First-principles data

| crystal | system | theory | remark | result |
|---|---|---|---|---|
| near-interfacial V_O defect with one S atom added, a-SiO2 on a-InGaZnO4 | 0.3 Å into the amorphous SiO2 from interface 1 | TASK | one site in one model; a metastable level in HSE06; the passivant doesn't stay bonded at the defect; includes a wider rearrangement of the stack; its depth differs with its charge; the same calculation in HSE06 missed its lab check | (+4/+3) charge transition level above the VBM of amorphous InGaZnO4 1.15 eV |
| an O vacancy with added N near the interface of amorphous Al2O3 on amorphous InGaZnO4 | 1.2 Å into the amorphous Al2O3 from interface 1 | HSE06 | one site in one model; the passivant doesn't stay bonded at the defect; includes a wider rearrangement of the stack; an unsure charge correction; its depth differs with its charge; this method missed its lab check | (+5/+4) charge transition level above the VBM of amorphous InGaZnO4 1.02 eV |